{"compound": "BaPtAl6", "space_group": "P4/mmm, No. 123", "system": "neutral V_Pt defect, periodic cell with 32 atoms", "method": "HSE", "D(E) averaged from about 0.4 eV below to about 0.4 eV above EF [states/eV per atom]": 0.246}
{"compound": "HfTiW2O8", "space_group": "Cm, No. 8", "method": "PET-OMAD-S+D3(BJ) (machine-learned potential)", "ω_max(Γ) of the simulation cell [cm-1]": 868.8, "energy of mixing ΔE_mix (reference states: HfWO4 and TiWO4, both in space group C2/m) [meV/atom]": 8.658}
{"compound": "Ag10In3SnSb2", "space_group": "Pm, No. 6", "system": "neutral V_Sb defect (next to 5 Ag, 2 In and 2 Sn), 32-atom cell, chemical potentials of the pure elements", "method": "GGA-PBEsol", "E_form [eV]": 0.78}
{"compound": "YbBr2", "space_group": "Pbcn, No. 60", "system": "(110) surface plane, 10.1 Å slab", "method": "TM", "remark": "4f levels left out", "ionization potential (IP) [eV]": 7.13}
{"compound": "Ni2AgAl3", "space_group": "P3m1, No. 156", "method": "SCAN", "D(E) averaged from about 0.4 eV below to about 0.4 eV above EF [states/eV per atom]": 0.465}
{"compound": "Y3NbRu4", "space_group": "P4/mmm", "system": "(110) surface, 4.6 Å film", "method": "HISS", "work function Φ [eV]": 2.85}
{"compound": "Fe2Si", "space_group": "P-3m1", "method": "DFT-LDA", "D(E) averaged from about 0.4 eV below to about 0.4 eV above EF [states/eV per atom]": 0.801, "spin polarisation in the vicinity of the Fermi level [%]": 7.47, "maximum atom-resolved spin moment [Bohr magnetons]": 2.377}
{"compound": "LaGaSe2", "space_group": "Cmcm, No. 63", "system": "(001) surface plane, 8.4 Å slab", "method": "HSE", "remark": "doubtful: it includes the strain energy of another functional's geometry", "surface energy per unit area [J m-2]": 0.97}
{"compound": "SrRu2O6", "space_group": "P-31m", "system": "Se substituting for O, 1 in 18", "method": "PBEsol+DMFT", "largest lasting magnetic moment of any d shell in the paramagnetic regime [Bohr magnetons]": 0.876, "instantaneous d-shell moment (maximum over sites) [Bohr magnetons]": 1.885}
{"compound": "TaMoN", "space_group": "Cm, No. 8", "system": "(010) surface plane, 4.4 Å slab", "method": "r²SCAN", "surface energy per unit area [J m-2]": 2.70}
{"compound": "ZrRh2", "space_group": "Pnma, No. 62", "system": "(100) surface plane, 5.5 Å slab", "method": "HSE", "D(E) averaged from about 0.2 eV below to about 0.2 eV above EF [states/eV per atom]": 0.502}
{"compound": "Ta4TiNb4", "space_group": "Fmmm", "method": "PET-MAD-S 1.6 (machine-learned potential)", "cell volume per atom [Å³ per atom]": 18.1}
{"compound": "HfCuGe2", "space_group": "P4/nmm", "system": "(100) surface, 7.5 Å film", "method": "vdW-DF-cx", "remark": "doubtful: it includes the strain energy of another functional's geometry", "surface energy per unit area [J m-2]": 2.03}
{"compound": "theta-CuGa2", "space_group": "P4/mmm", "system": "(001) surface, 11.5 Å film", "method": "GGA-PBEsol", "D(E) averaged from about 0.2 eV below to about 0.2 eV above EF [states/eV per atom]": 0.390}
{"compound": "PbPdO2", "space_group": "Imma", "system": "neutral O vacancy, 32-atom cell", "method": "HSE", "remark": "doubtful: the average over energy may be far from the value at the Fermi level itself, and can even change the other way", "D(E) averaged from about 0.4 eV below to about 0.4 eV above EF [states/eV per atom]": 0.008}
{"compound": "Ta3MoGa2C2", "space_group": "P3m1, No. 156", "method": "optB88-vdW", "D(E) averaged from about 0.4 eV below to about 0.4 eV above EF [states/eV per atom]": 0.426}
{"compound": "Ba3AlSb2O9", "space_group": "P-3m1, No. 164", "system": "S_O defect (next to 2 Sb), on 1 of 18 sublattice sites", "method": "GGA-PBEsol", "substitution energy [eV]": 3.75}
{"compound": "Hf4TiSSe9", "space_group": "Cm, No. 8", "system": "two-dimensional crystal, 2-layer slab", "method": "r²SCAN+rVV10", "computed minimum direct band gap [eV]": 0.436}
{"compound": "MoCo2", "space_group": "P63/mmc, No. 194", "method": "PBEsol+DMFT", "largest lasting magnetic moment of any d shell in the paramagnetic regime [Bohr magnetons]": 0.302, "instantaneous d-shell moment (maximum over sites) [Bohr magnetons]": 1.786, "quasiparticle mass enhancement factor m*/mb": 1.452}
{"compound": "ZnPS3", "space_group": "R-3, No. 148", "system": "two-dimensional crystal, thickness 1 layer", "method": "BEEF-vdW", "cleavage energy Ecl [J m-2]": 0.21}
{"compound": "Sc6In2N", "space_group": "Fm-3m, No. 225", "system": "(111) surface plane, 20.6 Å slab", "method": "HSE", "work function Φ [eV]": 3.93}
{"compound": "Nb3MoRu2", "space_group": "Cmmm, No. 65", "system": "(010) surface plane, 13.4 Å slab", "method": "HSE", "remark": "doubtful: it includes the strain energy of another functional's geometry", "surface energy per unit area [J m-2]": 2.45}
{"compound": "V2MoB6", "space_group": "P6/mmm, No. 191", "system": "Mn_V defect, on 1 of 6 sublattice sites", "method": "BLYP", "D(E) averaged from about 0.4 eV below to about 0.4 eV above EF [states/eV per atom]": 0.439, "spin polarisation in the vicinity of the Fermi level [%]": 2.83, "net magnetic moment of the simulation cell (spin only) [Bohr magnetons]": 2.257, "maximum atom-resolved spin moment [Bohr magnetons]": 2.142}
{"compound": "In6GaNAs6", "space_group": "P1", "system": "neutral As-on-In antisite (site 3 of 6), 42-atom cell, from the pure elements", "method": "HSE", "remark": "doubtful: it includes the strain energy of another functional's geometry", "E_form [eV]": 1.78}
{"compound": "inverse Heusler Fe2CoAl", "system": "Ge_Al defect, on 1 of 8 sublattice sites", "method": "GGA-PBEsol", "substitution energy [eV]": 0.10}
{"compound": "Al5As3Sb2", "space_group": "R3m", "system": "(11-20) surface, 4.1 Å film", "method": "GGA-PBEsol", "electron affinity [eV]": 3.79}
{"compound": "Sc2HfGe2", "space_group": "P4/mbm", "system": "(100) surface, 3.6 Å film", "method": "r²SCAN", "D(E) averaged from about 0.2 eV below to about 0.2 eV above EF [states/eV per atom]": 1.232}
{"compound": "MgY2", "space_group": "P4/mmm, No. 123", "system": "(110) surface plane, 10.3 Å slab", "method": "PET-MAD-S 1.6 (machine-learned potential)", "surface energy per unit area [J m-2]": 0.98}
{"compound": "ScTlGeCl6", "space_group": "P312", "system": "(11-20) surface, 6.7 Å film", "method": "HSEsol", "ionization potential (IP) [eV]": 7.69}
{"compound": "Sr2Ir3CuGa4", "space_group": "P-4m2, No. 115", "system": "neutral H_i defect, periodic cell with 30 atoms", "method": "r²SCAN+SOC", "D(E) averaged from about 0.4 eV below to about 0.4 eV above EF [states/eV per atom]": 0.436}
{"compound": "rock-salt SrS", "space_group": "Fm-3m, No. 225", "system": "(110) surface plane, 8.4 Å slab", "method": "r²SCAN", "ionization potential (IP) [eV]": 4.35}
{"compound": "HfZrS4", "space_group": "C2/c", "method": "HSE06+D3", "average distance between Hf and its 6 nearest neighbours [Å]": 2.533}